We ran LAK on r²SCAN geometries on an O atom (bonded to 2 In and 1 Zn at 1.95 to 2.12 Å) in amorphous InGaZnO4 (defect-free, quenched sample 2) (remark: such values missed their lab check; a learned potential made the glass) and found that its oxygen-17 quadrupolar coupling C_Q is 4.31 MHz. We ran optB88-vdW//rev-vdW-DF2 on the reaction COOH* → CO2* + H* on Si-terminated C49-TiSi2(021) (axes a < c < b) (remark: the same calculation in rev-vdW-DF2 missed its lab check) and found that its activation energy from the adsorbed reactant is 0.75 eV. When the reaction [C2H3O2]* + Ru(tmm)(CO)3 → [C2H3O2]Ru(tmm)(CO)2* + CO (Ru(tmm)(CO)3 = tricarbonyl(trimethylenemethane)ruthenium) at a full inhibitor layer of acetic acid (bound by AcOH + OH* → C2H3O2* + H2O; 3.8 per nm²), less one molecule per cell, on non-crystalline RuO2 skin on Ru(0001) carrying 3.8 OH groups per nm² (native oxide of ruthenium, modelled) (slab cell with a surface area of 1.57 nm²) is calculated with optB88-vdW//r²SCAN+rVV10 (remark: not checked against measurements; an unconfirmed saddle; its electronic state is in doubt; one patch of a glass that a learned potential made; the reference layer relaxed to a lower form), the apparent activation energy relative to the separated reactants is 1.24 eV and the ΔE‡ (from the adsorbed state) is 2.18 eV. We ran rev-vdW-DF2//r²SCAN+rVV10 on the reaction GeH4(g) + Cl* → GeH3* + HCl(g) (exchange with a surface group; the two bonds swap partners) at a surface Si atom on Cl-passivated Si(111) (lateral cell size 1.15 nm²) (remark: not checked against measurements) and found that its adsorption energy prior to reaction (negative values indicate binding) is -0.14 eV, its reaction energy from separated reactants to separated products is 0.49 eV, its energy of reaction with all products still adsorbed, relative to the isolated reactants is 0.31 eV and its volatile by-product desorption energy is 0.17 eV.